Simulation summary

Q: What does rev-vdW-DF2 give for SiClI2 adsorbed on Co/Si-terminated CoSi(100)?
A: The net Bader charge on the adsorbate is -0.13 e, the work function change on adsorption (one adsorbate per 1.17 nm²) is 0.21 eV and the highest harmonic wavenumber of the adsorbate is 501 cm-1.

Q: What does LAK on r2SCAN geometries give for a Zn atom (neighbours O at 1.90, 2.01, 2.02 and 2.13 Å; nearest metal Zn at 2.85 Å; 3.02 Å from the defect) at an O vacancy (charge +1; the missing O was bonded to 2 Ga and 1 Zn; nearest metals Ga at 1.6 Å, Zn at 2.0 Å, Ga at 2.9 Å, Zn at 3.0 Å and Ga at 3.4 Å) in a-GaZnO (Ga:Zn = 1:5) (remark: not checked against measurements; a learned potential made the glass; the isotropic part lacks core polarization; this form is never the stable one in HSE06)?
A: The isotropic ⁶⁷Zn hyperfine coupling is -9.1 MHz, the principal ⁶⁷Zn hyperfine value (smallest in size) is -8.1 MHz, the principal ⁶⁷Zn hyperfine value (middle in size) is -9.4 MHz and the principal ⁶⁷Zn hyperfine value (largest in size) is -9.8 MHz.

Task: estimate the PBEsol on rescaled r2SCAN geometries result for interstitial P in IrAl (Pm-3m) (under 1 bar each of PH3 and H2, if no compound forms) (remark: not checked against measurements; the real crystal is probably full of vacancies, unlike this ideal one; the small cell strains the interstitial, raising its energy).
Answer: log10 of the solubility in P atoms per host atom (100 °C) -83.6, log10 of the solubility in P atoms per host atom (400 °C) -45.8 and log10 of the solubility in P atoms per host atom (800 °C) -28.2

Q: What does LAK on r2SCAN geometries give for an O atom (bonded to 2 In and 1 Ga at 1.79 to 2.10 Å) in low-density a-InGaZnO4 (ρ = 5.53 g/cm³) (defect-free, quenched sample 1) (remark: such values missed their lab check; a learned potential made the glass)?
A: The quadrupole coupling C_Q of ¹⁷O is 4.18 MHz.

Q: What does ωB97M-V//ωB97X-D3(BJ) give for the gas-phase dissociative electron attachment e⁻ + SrMe → Sr + CH3⁻ (remark: not checked against measurements)?
A: The thermochemical threshold energy at 0 K is 1.28 eV.

Q: What does harmonic transition-state theory on r2SCAN+rVV10//rev-vdW-DF2 give for the reaction CH3* → CH2* + H* on Al-terminated θ-CuAl2(001) precovered with 4.1 CH3 per nm² (1.46 nm² cell) (remark: the same calculation in rev-vdW-DF2 missed its lab check on clean surfaces' barriers; the surface itself rearranges)?
A: The log10 of the forward rate constant in s⁻¹ (200 °C) is -3.1, the log10 of the forward rate constant in s⁻¹ (300 °C) is -0.4, the log10 of the forward rate constant in s⁻¹ (400 °C) is 1.6 and the log10 of the backward rate constant in s⁻¹ (300 °C, per site at unit coverages) is -2.8.

Task: estimate the r2SCAN+rVV10 result for layered hexagonal Al0.75Sc0.25N doped with 16.7 cat% Ga, held flat (clamped to the wurtzite phase's (0001) plane at +1% biaxial strain, one quasi-random Al28Sc12Ga8N48 cell).
Answer: mean Bader charge of Al 2.52 e, mean Bader charge of Ga 1.71 e, mean Bader charge of Sc 1.86 e and mean Bader charge of N -2.22 e

Q: What does PBE0-D3(BJ) give for the gas-phase reaction Al(OMe)3 → Al(OMe)2 + OMe?
A: The Al-O distance to the leaving ligand in the reactant is 1.678 Å, the total Wiberg-Mayer bond order to the leaving ligand is 0.78, the relaxed force constant of the bond that breaks is 415 N/m, the Bader charge on the leaving ligand in the reactant is -0.84 e and the electronic dissociation energy to unrelaxed fragments is 466 kJ/mol.